crystal	theory	d(O_ads–Ir_surf), shortest [Å]	d(C_ads–Ir_surf), shortest [Å]	intramolecular O–C bond length of the adsorbed species [Å]	longest C-C bond length in the adsorbate [Å]
cyclo-CCCH2CH2CCH(O)CH2CH2 adsorption structure on Ir(100)	rev-vdW-DF2	2.08	2.05	1.44	1.57